First-principles data

Formula; Symmetry; Method; Remark; Energy of mixing from TaNbTe8 and TaNbSe8 in the P422 structure [meV/atom]
ordered Ta0.5Nb0.5Te2.5Se1.5; P1, no. 1; PBE+SOC; doubtful: it includes the strain energy of another functional's geometry; -3.100